Simulation summary

At the HISS level, cubic Ag₈B₃C in Pm3̄m, no. 221 (remark: doubtful: it includes the strain energy of another functional's geometry) shows an excess enthalpy over a mechanical mixture of Fm3̄m Ag₂B and Fm3̄m Ag₂C of -6.841 meV/atom.